First-principles data

| crystal | symmetry | system | method | remark | result |
|---|---|---|---|---|---|
| gas-phase addition step W((CH3)3CN)2(N(CH3)2)2 + NH3 → W((CH3)3CNH)((CH3)3CN)(N(CH3)2)2(NH2) | - | - | PBE0-D3(BJ)//ωB97X-D3(BJ) | not checked against measurements | ΔH_rxn at 298 K 2.2 kJ mol⁻¹ |
| Sn substituting for Al at the Σ3 (112)[1-10] symmetric tilt grain boundary in IrAl with the CsCl structure | - | solute coverage of one atom per 0.88 nm² | DFT (r2SCAN) | not checked against measurements | ΔE_seg for the lowest-energy segregation site, bulk IrAl substitutional reference (negative = attractive) -1.01 eV |
| Ru2Al3 | I4/mmm | Pt migration by the vacancy mechanism, on Ru's site, paired with a vacancy of Ru, rich limits set by the pure elements or spontaneous vacancies, ignoring other compounds | PBEsol on r²SCAN geometries | the same calculation in r2SCAN missed its lab check; an upper bound; diffusion in real samples may be far faster | Ea for diffusion, equilibrium cv, Ru-rich 5.62 eV; Ea for diffusion, equilibrium cv, Al-rich 3.94 eV |
| AlGa3P4 | No. 215 | Ta_Al center, atomically ordered alloy | DD-RSH-CAM | a charge may not be stable | minimum stable charge state -1 e |